At the rev-vdW-DF2 level, solid Hf(C9H13)(C5H5)Cl2 (C9H13 has SMILES CCCCc1ccc[cH-]1) (molecular crystal, space group Pna21, 4 formula units per primitive cell, hypothetical packing copied from the Zr analogue) (remark: this method missed its lab check on differences between like compounds; this functional's sublimation energies depend on the pseudopotentials) shows a static sublimation energy (no vibrations) of 130.5 kJ/mol, a sublimation enthalpy at 298 K (estimated as the static energy minus 2RT) of 125.5 kJ/mol, an energy to separate the crystal into unrelaxed molecules of 135.9 kJ/mol and an energy change of a free molecule on relaxing from its shape in the crystal of -5.4 kJ/mol.
At the r²SCAN+rVV10//rev-vdW-DF2 level, solid C8H12O8Si (SMILES CC(=O)O[Si](OC(C)=O)(OC(C)=O)OC(C)=O) (crystalline molecular solid, P-421c symmetry, primitive-cell Z = 2) (remark: the same calculation in rev-vdW-DF2 missed its lab check on differences between like compounds) shows a static sublimation energy (no vibrations) of 137.4 kJ/mol and a sublimation enthalpy at 298 K of 132.2 kJ/mol.
At the r²SCAN-D4//rev-vdW-DF2 level, solid Ru(C9H12)(C6H10)(CO) (C9H12 has SMILES C1=CC2CC=CC(C1)C2, C6H10 has SMILES C=C(C)C(=C)C) (crystalline molecular solid, P-1 symmetry, primitive-cell Z = 2) (remark: the same calculation in rev-vdW-DF2 missed its lab check on differences between like compounds) shows a static sublimation energy (no vibrations) of 99.7 kJ/mol, a sublimation enthalpy at 298 K (estimated as the static energy minus 2RT) of 94.7 kJ/mol and a D4 dispersion part of the static sublimation energy of 68.3 kJ/mol.
According to r²SCAN-D4//rev-vdW-DF2, solid W(C5H4tBu)2H2 (molecular crystal, P-1 symmetry, primitive-cell Z = 2, hypothetical structure with the Mo analogue as template) (remark: the same calculation in rev-vdW-DF2 missed its lab check on differences between like compounds) has a static sublimation energy (no vibrations) of 107.7 kJ/mol, a sublimation enthalpy at 298 K (estimated as the static energy minus 2RT) of 102.8 kJ/mol and a D4 dispersion part of the static sublimation energy of 74.4 kJ/mol.
According to r²SCAN-D4//rev-vdW-DF2, the sublimation 1/2 Ti2(OiPr)4Cl4(s) → TiC6Cl2H14O2(g) (molecular crystal, space group P21/c, 2 formula units per primitive cell) (remark: the same calculation in rev-vdW-DF2 missed its lab check on differences between like compounds) has a static sublimation energy (no vibrations) of 102.8 kJ/mol and a sublimation enthalpy at 298 K of 97.6 kJ/mol.
At the r²SCAN-D4//rev-vdW-DF2 level, the sublimation Ga2(tBu)4(CH5N2)2(s) → Ga2(tBu)4(CH5N2)2(g) (CH5N2 has SMILES CN[NH-]) (molecular crystal, space group P21/c, 4 formula units per primitive cell) (remark: the same calculation in rev-vdW-DF2 missed its lab check on differences between like compounds) shows a static sublimation energy (no vibrations) of 129.4 kJ/mol, a sublimation enthalpy at 298 K (estimated as the static energy minus 2RT) of 124.5 kJ/mol and a D4 dispersion part of the static sublimation energy of 86.9 kJ/mol.
At the r²SCAN-D4//rev-vdW-DF2 level, solid Pt(C10H5F7NO)2 (C10H5F7NO has SMILES [O-]C(=Cc1ccccn1)C(F)(F)C(F)(F)C(F)(F)F) (molecular crystal, space group P21/c, 2 formula units per primitive cell, hypothetical packing copied from the Pd analogue) (remark: the same calculation in rev-vdW-DF2 missed its lab check on differences between like compounds) shows a static sublimation energy (no vibrations) of 157.3 kJ/mol, a sublimation enthalpy at 298 K (estimated as the static energy minus 2RT) of 152.4 kJ/mol and a D4 dispersion part of the static sublimation energy of 101.4 kJ/mol.
At the r²SCAN-D4//rev-vdW-DF2 level, solid Ti(C5Me5)2(NH2) (crystalline molecular solid, P21/c symmetry, primitive-cell Z = 4) (remark: the same calculation in rev-vdW-DF2 missed its lab check on differences between like compounds) shows a static sublimation energy (no vibrations) of 103.8 kJ/mol, a sublimation enthalpy at 298 K (estimated as the static energy minus 2RT) of 98.9 kJ/mol and a D4 dispersion part of the static sublimation energy of 71.4 kJ/mol.
At the PBE0-D4//rev-vdW-DF2 level, solid Zn(C13H30N3S)2 (C13H30N3S has SMILES CC(C)(C)N=S(C)(=NC(C)(C)C)[N-]C(C)(C)C) (molecular crystal, space group C2/c, 2 formula units per primitive cell, an ordered model of a disordered crystal) (remark: the same calculation in rev-vdW-DF2 missed its lab check on differences between like compounds) shows a static sublimation energy (no vibrations) of 126.9 kJ/mol, a sublimation enthalpy at 298 K (estimated as the static energy minus 2RT) of 122.0 kJ/mol and a D4 dispersion part of the static sublimation energy of 156.6 kJ/mol.
According to r²SCAN+rVV10//rev-vdW-DF2, solid Al2(C8H20N3)H5 (C8H20N3 has SMILES CN(C)CC[N-]CCN(C)C) (molecular solid, space group P212121, 4 formula units in the primitive cell) (remark: the same calculation in rev-vdW-DF2 missed its lab check on differences between like compounds) has a static sublimation energy (no vibrations) of 117.3 kJ/mol and a sublimation enthalpy at 298 K (estimated as the static energy minus 2RT) of 112.3 kJ/mol.
At the PBE0-D4//rev-vdW-DF2 level, solid Ir(C15H23Si2)(cod) (C15H23Si2 has SMILES C[Si](C)(C)c1cc([Si](C)(C)C)[c-]2ccccc12) (molecular crystal, P21/c symmetry, primitive-cell Z = 4, hypothetical structure with the Co analogue as template) (remark: the same calculation in rev-vdW-DF2 missed its lab check on differences between like compounds) shows a static sublimation energy (no vibrations) of 121.1 kJ/mol, a sublimation enthalpy at 298 K (estimated as the static energy minus 2RT) of 116.1 kJ/mol and a D4 dispersion part of the static sublimation energy of 150.0 kJ/mol.
According to r²SCAN-D4//rev-vdW-DF2, solid Sn(C7H5O2)(Me)3 (C7H5O2 has SMILES O=c1cccccc1[O-]) (crystalline molecular solid, P21/c symmetry, primitive-cell Z = 4) (remark: the same calculation in rev-vdW-DF2 missed its lab check on differences between like compounds) has a static sublimation energy (no vibrations) of 97.4 kJ/mol, a sublimation enthalpy at 298 K (estimated as the static energy minus 2RT) of 92.5 kJ/mol and a D4 dispersion part of the static sublimation energy of 58.5 kJ/mol.
According to PBE0-D4//rev-vdW-DF2, Re(C5H5)(CO)3(s) (molecular crystal, P21/c symmetry, primitive-cell Z = 4, hypothetical structure with the Mn analogue as template) (remark: the same calculation in rev-vdW-DF2 missed its lab check on differences between like compounds) has a static sublimation energy (no vibrations) of 87.9 kJ/mol, a sublimation enthalpy at 298 K of 81.4 kJ/mol and a D4 dispersion part of the static sublimation energy of 81.6 kJ/mol.
At the rev-vdW-DF2 level, the sublimation Ga2(C7H8NO)2(Me)4(s) → Ga2(C7H8NO)2(Me)4(g) (C7H8NO has SMILES CC([O-])c1ccccn1) (crystalline molecular solid, P2/c symmetry, primitive-cell Z = 2) (remark: this method missed its lab check on differences between like compounds; this functional's sublimation energies depend on the pseudopotentials) shows a static sublimation energy (no vibrations) of 151.4 kJ/mol, a sublimation enthalpy at 298 K (estimated as the static energy minus 2RT) of 146.5 kJ/mol, an energy to separate the crystal into unrelaxed molecules of 159.8 kJ/mol and an energy change of a free molecule on relaxing from its shape in the crystal of -8.4 kJ/mol.
At the r²SCAN-D4//rev-vdW-DF2 level, solid W(C16H20)H2 (C16H20 has SMILES CC(C)(c1ccc[cH-]1)C(C)(C)c1ccc[cH-]1) (molecular crystal, space group C2/c, 4 formula units per primitive cell, hypothetical packing copied from the Mo analogue) (remark: the same calculation in rev-vdW-DF2 missed its lab check on differences between like compounds) shows a static sublimation energy (no vibrations) of 112.0 kJ/mol, a sublimation enthalpy at 298 K (estimated as the static energy minus 2RT) of 107.0 kJ/mol and a D4 dispersion part of the static sublimation energy of 70.1 kJ/mol.
According to r²SCAN-D4//rev-vdW-DF2, solid Ta(tBu-amd)2(NtBu)Br (molecular crystal, space group P21/c, 4 formula units per primitive cell, an ordered model of a disordered crystal) (remark: the same calculation in rev-vdW-DF2 missed its lab check on differences between like compounds) has a static sublimation energy (no vibrations) of 127.5 kJ/mol, a sublimation enthalpy at 298 K (estimated as the static energy minus 2RT) of 122.6 kJ/mol and a D4 dispersion part of the static sublimation energy of 88.2 kJ/mol.
According to r²SCAN-D4//rev-vdW-DF2, solid Al(C5H7O3)3 (C5H7O3 has SMILES COC(=O)C=C(C)[O-]) (crystalline molecular solid, P-1 symmetry, primitive-cell Z = 2) (remark: the same calculation in rev-vdW-DF2 missed its lab check on differences between like compounds) has a static sublimation energy (no vibrations) of 133.7 kJ/mol, a sublimation enthalpy at 298 K of 128.7 kJ/mol and a D4 dispersion part of the static sublimation energy of 77.5 kJ/mol.
At the r²SCAN-D4//rev-vdW-DF2 level, solid Sn(C8H4F13S)4 (C8H4F13S has SMILES FC(F)(F)C(F)(F)C(F)(F)C(F)(F)C(F)(F)C(F)(F)CC[S-]) (molecular crystal, space group C2/c, 2 formula units per primitive cell) (remark: the same calculation in rev-vdW-DF2 missed its lab check on differences between like compounds) shows a static sublimation energy (no vibrations) of 227.9 kJ/mol, a sublimation enthalpy at 298 K (estimated as the static energy minus 2RT) of 222.9 kJ/mol and a D4 dispersion part of the static sublimation energy of 144.4 kJ/mol.
According to r²SCAN-D4//rev-vdW-DF2, the sublimation 1/2 Al2(C7H8NO)2(Me)4(s) → AlC9H14NO(g) (C7H8NO has SMILES CC([O-])c1ccccn1) (molecular crystal, P2/c symmetry, primitive-cell Z = 2, hypothetical structure with the Ga analogue as template) (remark: the same calculation in rev-vdW-DF2 missed its lab check on differences between like compounds) has a static sublimation energy (no vibrations) of 146.1 kJ/mol and a sublimation enthalpy at 298 K (estimated as the static energy minus 2RT) of 141.1 kJ/mol.
According to PBE0-D4//rev-vdW-DF2, the sublimation of solid Re2(CO)10 to gaseous Re2(CO)10 (crystalline molecular solid, C2/c symmetry, primitive-cell Z = 2) (remark: the same calculation in rev-vdW-DF2 missed its lab check on differences between like compounds) has a static sublimation energy (no vibrations) of 101.9 kJ/mol, a sublimation enthalpy at 298 K of 97.2 kJ/mol and a D4 dispersion part of the static sublimation energy of 116.9 kJ/mol.
At the r²SCAN-D4//rev-vdW-DF2 level, the sublimation 1/2 Zn2(C7H12NS2)4(s) → ZnC14H24N2S4(g) (C7H12NS2 has SMILES CC1CCN(C(=S)[S-])CC1) (molecular crystal, space group P-1, 1 formula unit per primitive cell) (remark: the same calculation in rev-vdW-DF2 missed its lab check on differences between like compounds) shows a static sublimation energy (no vibrations) of 159.2 kJ/mol and a sublimation enthalpy at 298 K (estimated as the static energy minus 2RT) of 154.3 kJ/mol.
According to r²SCAN-D4//rev-vdW-DF2, solid Al(py)Br3 (crystalline molecular solid, P21/c symmetry, primitive-cell Z = 4) (remark: the same calculation in rev-vdW-DF2 missed its lab check on differences between like compounds) has a static sublimation energy (no vibrations) of 108.6 kJ/mol, a sublimation enthalpy at 298 K (estimated as the static energy minus 2RT) of 103.6 kJ/mol and a D4 dispersion part of the static sublimation energy of 47.5 kJ/mol.
According to r²SCAN-D4//rev-vdW-DF2, solid In(hfac)3 (molecular crystal, P21/c symmetry, primitive-cell Z = 4, hypothetical structure with the Cr analogue as template) (remark: the same calculation in rev-vdW-DF2 missed its lab check on differences between like compounds) has a static sublimation energy (no vibrations) of 124.7 kJ/mol, a sublimation enthalpy at 298 K (estimated as the static energy minus 2RT) of 119.7 kJ/mol and a D4 dispersion part of the static sublimation energy of 78.3 kJ/mol.
At the PBE0-D4//rev-vdW-DF2 level, solid Y(C5HMe4)3 (C5HMe4 has SMILES Cc1c(C)c(C)[cH-]c1C) (crystalline molecular solid, R-3 symmetry, primitive-cell Z = 2) (remark: the same calculation in rev-vdW-DF2 missed its lab check on differences between like compounds) shows a static sublimation energy (no vibrations) of 122.9 kJ/mol, a sublimation enthalpy at 298 K of 118.6 kJ/mol and a D4 dispersion part of the static sublimation energy of 143.2 kJ/mol.